formula; space group; theory; elastic tensor component C44 [GPa]; ν_VRH; speed of sound (longitudinal, polycrystalline) [km/s]; transverse acoustic velocity v_T in polycrystalline form [km/s]; Debye temperature Θ_D from the average sound velocity [K]
V₃WC₄; P4/mmm; MACE-MPA-0 (machine-learned potential); 121.1; 0.291; 8.165; 4.433; 697.2